amorphous Si3N4 with NH2 and NH surface densities of 4.3 and 4.3 nm⁻², respectively, C atom (bonded to H, O and 2 C) of intact adsorbed AlMe2(OiPr), coverage 0.86 per nm² by r2SCAN ΔSCF on r2SCAN+rVV10 geometries (remark: its lab check passed, but had no case like this; one small patch, and a learned potential made the glass; the surface is metastable, as it has a lower form) => C 1s binding energy (referenced to the vacuum level of the adsorbate-free surface, calibrated to one measured line) 290.18 eV
the reaction RhCl(PF3)2* → RhCl(PF3)* + PF3* on Rh(111) precovered with 3.8 NH per nm², 1.57 nm² cell by optB88-vdW//rev-vdW-DF2 (remark: the same calculation in rev-vdW-DF2 missed its lab check on clean surfaces' barriers) => ETS − E(gas-phase reactant) -3.16 eV, change in apparent activation energy relative to the clean surface, both measured from the gas phase 0.10 eV
GaN, Au at the Ga position, net spin 2 μB at charge 0 and 1 μB at charge -1 by r2SCAN => offset ΔQ of the potential energy curve minima for charge states 0 and -1 2.49 amu^½ Å, max. atomic displacement, 0/-1 0.15 Å
single gas-phase pair of neutral Rb and Cs atoms, lowest electronic state found, relative to the separate atoms by scalar-relativistic Hartree-Fock (remark: not checked against measurements) => interatomic potential energy U(r) at r = 0.35 Å 8007.6 eV, interatomic potential energy U(r) at r = 0.4 Å 5496.3 eV, interatomic potential energy U(r) at r = 0.45 Å 3920.9 eV, interatomic potential energy U(r) at r = 0.5 Å 2907.3 eV, interatomic potential energy U(r) at r = 0.6 Å 1704.5 eV, interatomic potential energy U(r) at r = 0.7 Å 1024.4 eV
CH3N(CH2)CH2* fragmentation step giving CH3NCH2* + CH2* on an Al3Sc(111) slab with an Al/Sc mixed termination by RPBE//rev-vdW-DF2 => energy barrier for the surface reaction from the adsorbed initial state 1.35 eV
reaction W(O)H2(g) + e⁻ → WH2(g) + O⁻(g) by PBE0-D3(BJ)//ωB97X-D3(BJ) (remark: not checked against measurements) => 0 K thermochemical threshold energy 6.00 eV
a-In-Zn-O (cation ratio In:Zn = 2:1), O atom (bonded to 4 In; 3.54 Å from the defect) at an O vacancy (charge 0; the missing O was bonded to 3 In; nearest metals In at 1.6 Å, In at 2.0 Å, In at 2.3 Å, In at 3.6 Å and In at 3.6 Å) by LAK on r2SCAN geometries (remark: such values missed their lab check; a learned potential made the glass; it may ionize in a larger cell) => electric quadrupole coupling constant C_Q of the O-17 nucleus -1.89 MHz
W(NtBu)2(NMe2)2 adsorbed on bare bixbyite In2O3(111), coverage 0.56 per nm², intact by HSE06-D3//r2SCAN+rVV10 (remark: not checked against measurements) => energy of adsorption, negative when adsorption is favorable -2.73 eV
Ni atom dissolved interstitially in amorphous Si3N4, charge 0, mean over cells by r2SCAN (remark: a learned potential made the glass; charge or spin leaves the guest in some cells) => Bader charge of Ni at the transition state of migration 0.07 e, total magnetic moment at the transition state of migration 0.5 μ_B, minimum Ni–neighbour separation at the saddle point of the migration path 1.88 Å, glass strain energy at the top of the migration barrier 1.82 eV
the gas-phase ion-pair formation e⁻ + SrF2 → SrF⁺ + F⁻ + e⁻ by PBE0-D3(BJ)//ωB97X-D3(BJ) (remark: not checked against measurements) => 0 K thermochemical threshold energy 7.92 eV
clean copper (111) surface, ordered monolayer of the alcohol C12H26O (R-OH → RO* + ½ H2, R = dodecyl) by optB88-vdW on rev-vdW-DF2 geometries (remark: this kind of calculation missed its lab check) => molecular areal density of lowest energy per molecule (candidates 3.64, 4.55 and 5.21) 4.55 molecules/nm²
amorphous In-Ga-Zn oxide (In:Ga:Zn = 2:3:1), O atom (bonded to 1 In and 2 Ga; 3.87 Å from the defect) at interstitial H (charge -1; as a hydroxyl; nearest metals Zn at 2.4 Å, In at 2.5 Å, In at 2.5 Å, In at 2.6 Å and In at 2.9 Å) by r2SCAN (remark: not checked against measurements; a learned potential made the glass; metals trap two of the electrons, and in HSE06 such forms are almost never as stable as charge +1; includes a lasting rearrangement of the glass; without the cell's charged background, about 0.2 eV higher per unit of positive charge; with the core hole its sign may differ) => O 1s BE shift (initial state only) vs. mean O BE of the defect-free film 0.52 eV, initial-state oxygen 1s core-electron binding energy minus that of the same atom without the defect -0.18 eV
elementary step CH3C(CH2)OH* + * → CH2C(CH2)OH* + H* on Ni(111) by RPBE//rev-vdW-DF2 => energy barrier for the surface reaction from the adsorbed initial state 0.88 eV, ETS − E(gas-phase reactant) 0.95 eV
O interstitial solute at the 86° (8 -9 1 5)/(4 -3 -1 -15) asymmetric GB in hcp-Ru, site ranked 11 of 143 from the most stable by a learned potential, 0.97 solute atoms per nm² by r2SCAN => shortest oxygen-ruthenium distance 2.01 Å, QTAIM (Bader) atomic charge of the O solute -1.01 e, Voronoi atomic volume at the oxygen solute 10.9 Å³
bilayer of α-In2Se3-type Ga2Se3 (fourfold side down) sliding from AbBcA BaAcB to AbBcA CbBaC stacking, sites lettered from the bottom, anions in capitals by rev-vdW-DF2 (remark: not checked against measurements; rough, as the gap is nearly or fully closed; sensitive to the choice of valence shells) => interlayer binding energy (in AbBcA BaAcB stacking) 16.78 meV/Å², peak interlayer shear stress (out of AbBcA BaAcB stacking) 291 MPa
amorphous indium gallium oxide (1:5 In:Ga) with one O replaced by N, at an O site originally bonded to Ga at 1.82 Å, Ga at 1.85 Å, In at 2.13 Å, Fermi level at the conduction band minimum, against ½N2 and ½O2 by DD-PBE0 (remark: a learned potential made the glass; not checked against measurements, and a related check on crystals missed; a single hole may be bound too weakly; one site in one model) => E_form, charge state 0 4.68 eV
amorphous gallium zinc oxide (2:1 Ga:Zn) with one O replaced by N, at an O site originally bonded to Ga at 1.84 Å, Ga at 1.86 Å, Ga at 1.87 Å by HSE06 (remark: a learned potential made the glass; not checked against measurements, and a related check on crystals missed; one site in one model) => transition level (+1/−1) above Ev 1.71 eV
Pt(111) slab, initially bare, with O surface coverage of 11.2 atoms per square nanometre, reaction H2O(g) → O(surface) + H2(g), 0.80 nm² cell by rev-vdW-DF2//r2SCAN+rVV10 (remark: r2SCAN+rVV10 missed its lab check; a rebuilt layer, which a real surface needn't reach; r2SCAN+rVV10's magnetism here may be an artefact) => mean energy of reaction for building up this coverage from zero 1.50 eV
O vacancy near the amorphous Al2O3/amorphous InGa3Zn2O8 interface, 0.4 Å into the amorphous Al2O3 from interface 2, at a site bonded to 2 Al + 1 Ga + 1 In by r2SCAN (remark: one site in one model; one charge is only metastable; a nearby site is lower; a lower state of another sort isn't counted; the same calculation in HSE06 missed its lab check) => thermodynamic transition level ε(+1/0) relative to the valence band maximum of amorphous InGa3Zn2O8 1.89 eV
α-quartz SiO2 [P3221], C on Si's site next to interstitial O, charge +1, spin 1/2, about C1 symmetry, nucleus: O with 1 O at 1.33 Å and 1 Si at 1.71 Å, 1.33 Å from the atom with the most spin by r2SCAN on HSE06 geometries (remark: in a test radical the isotropic part was over 25% off the all-electron value) => a_iso(¹⁷O) -39.4 MHz, ¹⁷O axial hyperfine parameter b with A∥ = a + 2b -49.7 MHz
anatase TiO2, Cu at the Ti position, charge +2, spin 5/2, about Cs symmetry, nucleus: Cu with 6 O at 1.93 to 2.01 Å, part of the defect and with the most spin by r2SCAN on HSE06 geometries (remark: transition-metal guests' couplings missed their lab check; a lower, rearranged state exists; the orbital term is left out, and may be large) => axial hyperfine parameter b of copper-63 (A∥ = a_iso + 2b) -1.50 MHz
Si(111), with one CH3 on each top Si atom, etch step (*Si)3Si(CH3) + H2O(g) → (*Si)2Si(CH3)(OH) + *SiH (H2O breaking the Si-Si back bond), 1.15 nm² cell by transition-state theory on RPBE//r2SCAN+rVV10 (remark: r2SCAN+rVV10 missed its lab check on barriers) => log10 of the elementary-step rate per free surface site in s⁻¹ from the gas at p = 1 Torr and T = 25 °C -53.9, log10 of the elementary-step rate per free surface site in s⁻¹ from the gas at p = 1 Torr and T = 250 °C -30.0, log10 of the elementary-step rate per free surface site in s⁻¹ from the gas at p = 1 Torr and T = 600 °C -17.1
amorphous multicomponent oxide with In, Ga and Zn cations in a mole ratio of 2:2:1, Ga atom (bonded to 4 O at 1.81 to 1.88 Å), defect-free, quenched sample 2 by LAK on r2SCAN geometries (remark: such values missed their lab check; a learned potential made the glass) => ⁷¹Ga quadrupole coupling constant (C_Q) 11.0 MHz
a-In-Ga-O (cation ratio In:Ga = 1:1), O atom (bonded to 1 In and 2 Ga; 2.81 Å from the defect) at an O vacancy (charge +2; the missing O was bonded to 2 In and 1 Ga; nearest metals In at 2.1 Å, In at 2.4 Å, Ga at 2.6 Å, Ga at 3.6 Å and In at 3.7 Å) by LAK on r2SCAN geometries (remark: such values missed their lab check; a learned potential made the glass; includes a lasting rearrangement of the glass) => electric quadrupole coupling constant C_Q of the O-17 nucleus 5.99 MHz
reactant complex of the gas-phase abstraction Ir(acac)(CO)2 + NH2 → Ir(CH3C(O)CHC(CH2)O)(CO)2 + NH3, doublet; acac: acetylacetonate by ωB97M-V//ωB97X-D3(BJ) (remark: not checked against measurements) => enthalpy relative to the separated reactants at 298 K -11.0 kJ/mol
amorphous multicomponent oxide with In, Ga and Zn cations in a mole ratio of 5:1:6, O atom (bonded to 4 Zn; 3.05 Å from the defect) at an O vacancy holding one H (charge -1; as H on metal; the missing O was bonded to 2 In and 2 Zn; nearest metals Zn at 1.9 Å, In at 2.1 Å, In at 2.1 Å, Zn at 2.5 Å and In at 3.2 Å) by r2SCAN (remark: such values missed their lab check; a learned potential made the glass; it may ionize in a larger cell; metals trap two of the electrons, and in HSE06 such forms are almost never as stable as charge +1) => electric quadrupole coupling constant C_Q of the O-17 nucleus -1.51 MHz, asymmetry parameter of the nuclear quadrupole interaction 0.35
the second intermediate in the aqueous cleavage of the Nb-N bond of NbO(OH)2-NHNbO(OH)2 (a cluster model of the oxidised surface of a nitride of Nb) by H2O2 (keeping its O-O bond), 3 further explicit waters, etchant at 1 mol/L, a path on which the metal first binds the new group; at this point: with the bond whole and a new group other than water on the metal by B3LYP-D4/C-PCM => d(Nb–N) for the bond to the leaving group 2.228 Å
baddeleyite-type HfO2, P at the O position, on the O site with 3 Hf neighbours at a mean 2.08 Å, net spin 0 μB at charge +1 and 1 μB at charge 0 by HSE06 (remark: it has rearranged away from the named sites; one charge is never the lowest (negative U)) => donor level (+1/0) above Ev 3.72 eV, donor ionization energy (+1/0) 2.00 eV
F on O's site in amorphous InGaZnO4, at an O site originally bonded to Ga at 1.84 Å, Ga at 1.88 Å, Zn at 2.03 Å, Fermi level at the conduction band minimum, against ½F2 and ½O2 by DD-PBE0 (remark: a learned potential made the glass; not checked against measurements; one site in one model) => E_form, charge state +1 -0.06 eV
halite-type Al0.67Sc0.33N with lanthanum replacing 8.33% of the host cations, stress-free, one quasi-random Al28Sc16La4N48 cell by PBEsol (remark: the same calculation in r2SCAN+rVV10 missed its lab check) => energy referenced to the wurtzite polymorph 150.2 meV per formula unit
aqueous conversion of [MoO2(C2H5O2)(OH)(H2O)] (distorted octahedral, singlet, ligand bound by 1 alcohol O and 1 alcohol OH, protonated at coordinated alcohol O) to [MoO2(C2H6O2)(OH)2] (trigonal bipyramidal, singlet, ligand bound by 1 alcohol OH, protonated at alcohol O and coordinated alcohol O), balanced by liquid water; ligand, in any protonation state: ethylene glycol by PBE0-D3(BJ)/SMD//B3LYP-D4 with no outer waters (remark: not checked against measurements) => standard Gibbs energy change (ΔG°, 25 °C) 7.8 kJ/mol
aqueous [HfF(OH)(H2O)5]²⁺, distorted pentagonal bipyramidal, singlet by ωB97M-V/SMD//B3LYP-D4 with no outer waters => Wiberg bond order of the Hf–F bond 0.70, Wiberg index W_Hf–OH 0.97, lowest Hf–OH2 Wiberg bond index 0.34, largest Hf–water Wiberg bond order 0.41